DFT results

Compound  Symmetry  Method  Remark  Result
(10$\bar{1}$0)-oriented delta-molybdenum mononitride surface  P6$_3$mc, #186  r²SCAN  -  surface energy 2.3 J/m²
(2 0 1)-oriented Sc$_5$ZrC$_4$ surface  C2/m, #12  r²SCAN  -  surface energy 1.6 J/m²
BaGeLi2Te4  I-42m  r²SCAN  -  volume 32 Å³ per atom
Mg$_{31}$MnO$_{32}$  Pm$\bar{3}$m, #221  r2SCAN0  the magnetic order is undecided  largest atomic moment 4.24 μB; magnetisation 0.10 T
Cr(BF$_4$)F  C2/c, #15  r²SCAN  the magnetic order is undecided  net magnetic moment 0.6 μB per atom
BaCu$_2$Te$_2$  Pnma, #62  HSE06+D3  -  formation energy -1.0 eV per atom
GdMg$_2$Ru  Cmcm, #63  r²SCAN  -  volume 22 Å³ per atom
BaCaMoF$_7$  P2$_1$/c, #14  r2SCAN+U  the magnetic order is undecided  largest atomic moment 1.73 μB; magnetisation 0.23 T; lead of parallel spins over the best other order 0.0 meV per magnetic atom
Ra2ZrS4  I4/mmm  r²SCAN  -  calculated band gap 1.1 eV
Mg$_4$TiN$_4$  P$\bar{1}$, #2  r2SCAN+rVV10  -  shear modulus 76 GPa; Young's modulus 191 GPa
La$_4$Ti$_5$Si$_4$O$_{22}$  C2/m, #12  r2SCANh  -  net magnetic moment 0.1 μB per atom
Tm$_4$AsS$_3$  Pm$\bar{3}$m, #221  r2SCAN+rVV10  -  density 8.56 g/cm³; energy above competing phases 2 meV/atom; states at Fermi level 0.35 per eV per atom